DFT results

With r²SCAN, we obtain for Al3Zn5Y2 (Ibam) a d_NN(Zn–Al) of 2.42 Å, a d_NN(Zn–Zn) of 2.49 Å and a d_NN(Y–Zn) of 3.14 Å.
Calculations on ZnCu14Rh (Amm2) with r²SCAN yield a d_NN(Cu–Cu) of 2.52 Å and a d_NN(Rh–Zn) of 2.54 Å.
Calculations on HfTm2Cs2S6 (C2/m) with r2SCAN+rVV10 yield a d_NN(Hf–S) of 2.57 Å, a d_NN(Tm–S) of 2.69 Å and a d_NN(Cs–S) of 3.43 Å.
With r²SCAN, we obtain for RhMnSrAs2 (I-4m2) a d_NN(Mn–As) of 2.49 Å, a d_NN(Rh–As) of 2.49 Å and a d_NN(Sr–As) of 3.30 Å.
Calculations on Cd2PdPuO6 (C2/m) with r²SCAN yield a d_NN(Pu–O) of 1.88 Å, a d_NN(Pd–O) of 2.00 Å and a d_NN(Cd–O) of 2.17 Å.
With r²SCAN, we obtain for LiEuMo2O8 (P2/c) a d_NN(Mo–O) of 1.76 Å, a d_NN(Li–O) of 2.03 Å and a d_NN(Eu–O) of 2.25 Å.
Calculations on Mo2Ti4C3S3 (C2/c) with r²SCAN yield a d_NN(Ti–C) of 2.13 Å, a d_NN(Mo–C) of 2.14 Å and a d_NN(Ti–S) of 2.50 Å.
Calculations on Ru4Ba7O15Br2 (R-3m) with r²SCAN yield a d_NN(Ru–O) of 1.87 Å, a d_NN(Ba–O) of 2.55 Å and a d_NN(Ba–Br) of 3.31 Å.
Calculations on Al9MnMg (P63/mmc) with r²SCAN yield a d_NN(Mn–Al) of 2.44 Å and a d_NN(Mg–Al) of 3.19 Å.
With r²SCAN, we obtain for Ga3Ti5Mg (P63/mcm) a d_NN(Ti–Ga) of 2.57 Å, a d_NN(Mg–Mg) of 2.74 Å and a d_NN(Ti–Ti) of 2.74 Å.
Calculations on In2RuCe (Cmcm) with r²SCAN yield a d_NN(Ce–Ru) of 2.20 Å and a d_NN(Ru–In) of 2.87 Å.
Calculations on MnMgLi2Br6 (R3) with r2SCAN+U yield a d_NN(Mg–Br) of 2.66 Å, a d_NN(Li–Br) of 2.67 Å and a d_NN(Mn–Br) of 2.67 Å.
With r2SCAN+rVV10, we obtain for BaGe2Te4 (I4/m) a d_NN(Ge–Te) of 2.72 Å and a d_NN(Ba–Te) of 3.54 Å.
Calculations on BeCrSnF6 (P1) with r2SCAN+U+rVV10 yield a d_NN(Be–F) of 1.52 Å, a d_NN(Cr–F) of 1.96 Å and a d_NN(Sn–F) of 2.09 Å.
With r2SCAN+rVV10, we obtain for C4H7N7O4 (P-1) a d_NN(H–N) of 1.01 Å, a d_NN(C–H) of 1.09 Å, a d_NN(O–N) of 1.22 Å, a d_NN(C–N) of 1.31 Å and a d_NN(N–N) of 1.35 Å.
Calculations on Pd8FeCr2 (C2/m) with r²SCAN yield a d_NN(Cr–Pd) of 2.68 Å, a d_NN(Fe–Pd) of 2.68 Å and a d_NN(Pd–Pd) of 2.72 Å.